Computed values

HSE06 predicts that cubic RhSn2 intermetallic (Fm-3m, cubic) (ε_biax = -2% in the (001) plane) has a computed bandgap energy of 0.0 eV. In experiments on unstrained RhSn2 (C16, I4/mcm), the band gap is 0 eV (a metal, no gap).

PBEsol predicts that monoclinic Ge2Si3C3 (Pm, monoclinic) has a near-Fermi-level density of states (DOS, window half-width ≈ 0.2 eV) of 0.169 states/eV per atom.

PBEsol gives trigonal In3PAsSb (P3m1, trigonal) an elastic constant C44 of 21.32 GPa, a ν (Hill average) of 0.307, an empirical Vickers hardness estimate of 3.515 GPa, a speed of sound (longitudinal, polycrystalline) of 3.936 km s⁻¹, a polycrystalline shear wave velocity of 2.076 km s⁻¹ and a θD^el of 224.1 K.

PET-OMat-S (machine-learned potential) gives hexagonal Ca3BSbO3 (P63/mmc, hexagonal) a volume per atom of 19 Å^3/atom.

r²SCAN gives rhombohedral Zn5Pb intermetallic (R32, rhombohedral) a lowest zone-center optical phonon frequency (negative if imaginary) of 21.11 cm-1.

LDA predicts that trigonal MoReS3Te (P3m1, trigonal) has a near-Fermi-level density of states (DOS, window half-width ≈ 0.2 eV) of 0.348 states/eV per atom.

PBEsol gives MgAgAs-type PtTiGe (ε_biax = +3% in the (110) plane) a volume per atom of 18 Å^3/atom.

WC predicts that tetragonal Tl4H3F (I4/mmm, tetragonal) (with the lattice vectors of K4H3F) has a near-Fermi-level density of states (DOS, window half-width ≈ 0.2 eV) of 0.163 states/eV per atom.

LDA predicts that monoclinic magnesium hafnium zirconium nitride (Mg2HfZrN4) (P2/m, monoclinic) has a formation energy from the elements of -1.8 eV atom⁻¹.

LDA predicts that tetragonal CdKCl2Br (P4/mmm, tetragonal) has a modulus of rigidity (Hill average) of 14.43 GPa, a Young's modulus (Voigt–Reuss–Hill average) of 38.31 GPa, an elastic constant C11 of 74.05 GPa, an elastic constant C12 of 20.75 GPa and an elastic constant C13 of 18.86 GPa.

r²SCAN gives orthorhombic La2NiCu intermetallic (Amm2, orthorhombic) (with the lattice vectors of La2PdCu) an avg. NN distance rNN of 2.795 angstrom and an average Ni-site bond length (9 nearest neighbors) of 3.027 angstrom.

HSE06 predicts that trigonal Ni2Ga2Sn intermetallic (P-3m1, trigonal) has a near-Fermi-level density of states (DOS, window half-width ≈ 0.2 eV) of 0.183 states/eV per atom, a modulus of rigidity (Hill average) of 49.56 GPa, a Young's modulus (Voigt–Reuss–Hill average) of 131.2 GPa, an elastic constant C11 of 178.6 GPa, an elastic constant C12 of 92.93 GPa and an elastic constant C13 of 84.85 GPa.

r²SCAN gives monoclinic InNa3P2O8 (C2/m, monoclinic) a harmonic mean of the directional hole effective masses of 2.079 m_e.

WC predicts that L12 Pd3Fe (Pm-3m, cubic) has a near-Fermi-level density of states (DOS, window half-width ≈ 0.2 eV) of 0.899 states/eV per atom, an average vF of 2.978 10⁵ m/s, a spin polarization around the Fermi energy of -47.98 % and a maximum local spin moment of 3.313 μ_B. Experiment gives it an ordered moment of 3 μB (Cu3Au (L1_2) type, ordered, for Fe, extrapolated to 0 K, neutron diffraction and magnetization).

r²SCAN gives monoclinic lead germanide (PbGe9) (Cm, monoclinic) a lowest zone-center optical phonon frequency (negative if imaginary) of 39.90 cm-1.

PBEsol gives orthorhombic In2V3TiHf2C2 (Fmmm, orthorhombic) a formation energy from the elements of -0.4 eV atom⁻¹.

PBE0 gives rhombohedral Ca2BaSeO6 (R-3, rhombohedral) (ε_biax = -1% in the (0001) plane) a lowest zone-center optical phonon frequency (negative if imaginary) of 94.38 cm-1.

HSE06 predicts that trigonal Al3Ga3P2Sb4 (P3m1, trigonal) (ε_[11-20] = +1.5%, uniaxial) has a volume per atom of 26 Å^3/atom.

PET-MAD-S 1.6 (machine-learned potential) predicts that trigonal Zn3Cd3SeTe5 (P3m1, trigonal) (at a pressure of 0.5 GPa) has a lowest zone-center optical phonon frequency (negative if imaginary) of 20.58 cm-1.

GFN1-xTB (tight binding) gives tetragonal Al4NP2As (P-4m2, tetragonal) a bulk modulus of 73 GPa.

HSE06 gives InAl3AsSb3 (Cm) an a of 14.37 angstrom, a b lattice parameter of 4.339 angstrom, a unit-cell parameter c of 7.527 angstrom, a mass density of 4.571 g/cm3, an avg. NN distance rNN of 2.599 angstrom and a conventional unit-cell parameter β of 100.0 °.

PET-OMat-S (machine-learned potential) predicts that tetragonal HfMoGa intermetallic (I4mm, tetragonal) has a formation energy from the elements of -0.2 eV atom⁻¹.

PET-MAD-S 1.6 (machine-learned potential) predicts that HfTaCu (P4/nmm) has a volume per atom of 17 Å^3/atom.

PBEsol predicts that hexagonal tungsten nitride (WN2) (P-6m2, hexagonal) (ε_biax = -2.4% in the (10-10) plane) has a lowest zone-center optical phonon frequency (negative if imaginary) of 585.6 cm-1, an average high-frequency dielectric constant of 13.25 and a n∞ (orientational average) of 3.640.